Calculated properties

compound  symmetry  method  result
Mg3Ni2Rh  P-3m1, trigonal  r2SCAN  absorption cross section per unit volume of a small sphere in water from 400 to 700 nm 25 μm²/μm³; absorption cross section per unit volume of a small sphere in water from 700 to 1350 nm 4.5 μm²/μm³
Ta5Mo4Cr  P4/mmm  r2SCAN  average volume per atom 16.3 Å^3/atom
Br6InNaZr  P-31c, trigonal  r²SCAN+rVV10  mean net atomic charge of Na from Bader analysis 0.87 e; mean net atomic charge of In from Bader analysis 0.80 e; mean net atomic charge of Zr from Bader analysis 2.27 e; mean net atomic charge of Br from Bader analysis -0.66 e
Mo2RuV3  P4/mmm, tetragonal  r2SCAN  elastic tensor component C11 434 GPa; elastic tensor component C12 165 GPa; elastic tensor component C13 153 GPa; elastic tensor component C33 440 GPa; elastic tensor component C44 54.7 GPa; elastic tensor component C66 74.6 GPa
C13H8CuN4O6  P-1, triclinic  r²SCAN+rVV10  magnetic moment per atom 0.03 Bohr magnetons per atom
Ba2IrLaO6  C2/m, monoclinic  HSE06  theoretical Eg^dir 1.17 eV
GeSe3Tl2  P-1, triclinic  r²SCAN+rVV10  elastic tensor component C44 12.5 GPa; elastic tensor component C55 6.9 GPa; elastic tensor component C66 2.9 GPa; elastic tensor component C14 -0.9 GPa; elastic tensor component C15 -1.0 GPa; elastic tensor component C16 -1.4 GPa
C17H17N3O  P2_1, monoclinic  r²SCAN+rVV10  N 2p electron count per atom (filled states) 3.1; occupied N 2p band centre relative to the VBM -4.19 eV